First-principles data

We ran PBEsol on the band of the Si-Cl stretch of Cl bonded to Si (2 modes per cell) at the reacting site after the step SiH2Cl2(g) → SiH2Cl* + Cl* (at an adatom and the nearest rest atom (bare Si and bare Si)) on clean Si(111)-2×2 with adatoms (cell area 1.5 nm²) (remark: not checked against measurements; the product may have lower forms; rough, from few k-points) and found that its IIR per cell (in-plane, x + y) is 64 km/mol. We ran r²SCAN+rVV10 on the band of the bend of OH bonded to Si (mixed with the motion of the slab's own bonds; the higher in wavenumber of 2 such; 3 modes per cell) at the reacting site before the step Mo(CO)6 → Mo(CO)5* + CO on hydroxylated α-cristobalite SiO2(101) (single silanols, 4.9 OH/nm²) (cell area 1.6 nm²) (remark: not checked against measurements) and found that its infrared intensity I⊥ (per cell, field perpendicular to the surface plane) is 49 km/mol.